Simulation summary

At the DFT (PBEsol) level, monoclinic Mg2AgInS4 (Cm) (remark: doubtful) shows a total (electronic + ionic) dielectric constant of 9.4. According to r2SCAN+SOC, the (10-10) surface of HfMoAs (P-62m) (12.2 Å film) (remark: doubtful: it includes the strain energy of another functional's geometry) has a surface energy σ of 2.12 J/m2. At the mBEEF level, the tetragonal YCuOSe(100) surface (P4/nmm) (d_slab = 9.6 Å) shows a CBM depth below vacuum of 2.69 eV. According to r2SCAN+SOC, Zn substituting for Ag (site 3 of 6) in Ag2Cu (P3m1) (1 in 24) has an average DOS within approximately ±0.4 eV of the Fermi level of 0.261 states/eV per atom. According to BLYP, NiAs-type barium oxide has a calculated energy band gap of 2.54 eV. Experiment gives BaO (Fm-3m) a band gap of 4.2 eV (single crystal). According to LC-ωPBE, the neutral O interstitial in tetragonal rubidium copper trichloride (RbCuCl3) (I4/mmm) (30 atoms per supercell) (remark: doubtful) has a calculated largest spacing between adjacent energy levels near the Fermi level of 6.217 eV and a calculated E_gap (HOMO-LUMO) of 6.217 eV. At the r2SCAN meta-GGA level, the neutral Gd vacancy in rhombohedral CsGdS2 (R-3m) (pure-element reservoirs, 28-atom supercell) shows a ΔEf of 10.70 eV. According to HSE06 hybrid DFT, the rhombohedral MgHg2Zn2Te5(11-20) surface (R3m) (d_slab = 4.5 Å) has a mean nearest-neighbor separation of 2.652 Å, a slab thickness between the outermost nuclei of 2.940 Å and a min. internuclear distance of 2.583 Å. At the DFT (PBEsol) level, orthorhombic CaZr2TeO8 (Cmmm) shows a Voigt–Reuss–Hill shear modulus of 81.40 GPa, an aggregate Young's modulus Y (VRH) of 211.6 GPa and a VRH Poisson's ratio of 0.300. According to DFT (PBEsol), Ta2Nb9 (C2/m) has an average DOS within approximately ±0.4 eV of the Fermi level of 1.381 states/eV per atom, a Voigt–Reuss–Hill shear modulus of 38.04 GPa, an aggregate Young's modulus Y (VRH) of 106.9 GPa, a VRH Poisson's ratio of 0.405, a speed of sound (longitudinal, polycrystalline) of 4.802 km/s and a polycrystalline transverse sound velocity of 1.921 km/s. According to r2SCAN+rVV10, tetragonal BaNiSi (P4/nmm) has a calculated energy band gap of 0.00 eV. At the DFT (PBEsol) level, tetragonal NaBaNb2O6 (P4/mmm) shows a calculated energy band gap of 0.00 eV. At the B1WC level, monoclinic CdAl4Sb4Se (Cm) shows a strong-absorption onset (α = 10 μm⁻¹) of 2.836 eV, a reflectance (589 nm) of 32.13 %, a refractive index n (λ = 589 nm) of 3.613, an absorption index k at 589 nm of 0.115, a refractive index n (λ = 193 nm) of 1.192 and an absorption index k at 193 nm of 2.557. At the r2SCAN meta-GGA level, the (110) surface of YbPb (P4/mmm) (12.5 Å film) shows a mean nearest-neighbor separation of 3.361 Å, a slab thickness between the outermost nuclei of 10.19 Å and a min. internuclear distance of 3.356 Å. According to vdW-DF2, a substitutional Cl impurity at the O site in cubic Ba2RuInO6 (Fm-3m) (substitution level 1/18) (remark: not the ground state; doubtful: it includes the strain energy of another functional's geometry) has a ΔE_sub of 2.06 eV. According to HSE06 hybrid DFT, orthorhombic NbSiC2 (Pmn2_1) has an average DOS within approximately ±0.4 eV of the Fermi level of 0.310 states/eV per atom.